Calculations on NiS (#225) ((001) biaxial strain, ε = +0.5%) with BLYP yield a N(EF) of 0.789 states/eV per atom, a mean magnitude of the group velocity on the Fermi surface of 6.111 10⁵ m/s, a strain energy per atom of 0.410 meV/atom and an average in-plane stress (tensile positive) of 1.051 GPa.
Calculations on Cr₂MoCN₂ (#38) with GGA-PBE yield a N(EF) of 0.612 states/eV per atom.
With revPBE, we obtain for Zn₂AsI (#187) (under 0.5 GPa) a N(EF) of 0.189 states/eV per atom and a mean magnitude of the group velocity on the Fermi surface of 5.150 10⁵ m/s.
Calculations on TiGeSe₄ (#10) (lattice parameters set to TiSnSe₄ values) with rVV10 yield a N(EF) of 0.442 states/eV per atom.
Calculations on TaSiC₂ (#115) (lattice parameters set to VSiC₂ values) with r²SCAN yield a N(EF) of 0.478 states/eV per atom and a mean magnitude of the group velocity on the Fermi surface of 4.487 10⁵ m/s.
With GGA-PBE, we obtain for B2 NiMn (under 8 GPa) a N(EF) of 0.801 states/eV per atom, a mean magnitude of the group velocity on the Fermi surface of 3.462 10⁵ m/s, a spin polarization near EF of -70.27 % and a largest atomic spin magnetic moment of 3.353 Bohr magnetons.
Calculations on TlInAsBr (#69) with r2SCAN+rVV10 yield a N(EF) of 0.148 states/eV per atom.
Calculations on Cs₂HgBiF₆ (#225) (under 1 GPa) with GGA-PBE yield a N(EF) of 0.344 states/eV per atom.